Computed values

Q: What does LAK on r2SCAN geometries give for an O atom (bonded to 4 In; 3.26 Å from the defect) at an O vacancy holding two H (charge +2; as one H on metal and a hydroxyl; the missing O was bonded to 1 In, 1 Ga and 1 Zn; nearest metals Ga at 1.8 Å, Zn at 2.1 Å, In at 2.1 Å, Ga at 3.0 Å and Zn at 3.6 Å) in a-InGaZnO (In:Ga:Zn = 2:1:1) (remark: such values missed their lab check; a learned potential made the glass; includes a lasting rearrangement of the glass)?
A: The ¹⁷O QCC (C_Q) is -1.23 MHz.

Task: estimate the r2SCAN result for an O atom (bonded to 2 In and 2 Zn; 2.60 Å from the defect) at interstitial H (charge -1; as a hydroxyl; nearest metals Zn at 2.3 Å, Zn at 2.6 Å, Zn at 2.6 Å, In at 2.7 Å and Ga at 3.0 Å) in a-InGaZnO (In:Ga:Zn = 5:1:3) (remark: such values missed their lab check; a learned potential made the glass; it may ionize in a larger cell; metals trap two of the electrons, and in HSE06 such forms are almost never as stable as charge +1).
Answer: ¹⁷O QCC (C_Q) 1.55 MHz and quadrupolar asymmetry 0.69

Q: What does r2SCAN give for an O atom (bonded to 3 Ga; 2.84 Å from the defect) at an O vacancy holding two H (charge +2; as one H on metal and a hydroxyl; the missing O was bonded to 2 Ga and 1 Zn; nearest metals Ga at 1.9 Å, Ga at 2.0 Å, Zn at 2.9 Å, Ga at 3.3 Å and Ga at 3.3 Å) in a-InGaZnO (In:Ga:Zn = 1:3:2) (remark: such values missed their lab check; a learned potential made the glass)?
A: The ¹⁷O QCC (C_Q) is 5.99 MHz and the quadrupolar asymmetry is 0.10.

Q: What does r2SCAN give for an O atom (bonded to 3 Ga; 2.72 Å from the defect) at interstitial H (charge -1; as H on metal; nearest metals Ga at 1.6 Å, Ga at 2.4 Å, Ga at 2.7 Å, Ga at 2.8 Å and Zn at 3.4 Å) in a-InGaZnO (In:Ga:Zn = 1:2:1) (remark: such values missed their lab check; a learned potential made the glass; usually not the lowest form at this charge)?
A: The ¹⁷O QCC (C_Q) is 5.24 MHz and the quadrupolar asymmetry is 0.32.